Formula & Space group & Functional & Result \\
\hline
TaZr2C3 & No. 139 & r2SCAN meta-GGA & average partial charge on zirconium by Bader partitioning 1.99 e; average partial charge on tantalum by Bader partitioning 2.03 e; average partial charge on carbon by Bader partitioning -2.00 e \\
NiV2Si & No. 123 & r2SCAN meta-GGA & volume per atom 12.2 Å3/atom \\
IrNa2Cs2O4 & No. 12 & r2SCAN meta-GGA & largest sphere-integrated spin magnetic moment 1.19 Bohr magnetons \\
UCe2K2S6 & No. 12 & r2SCAN+rVV10 & magnetic moment 0.00 μ_B/atom \\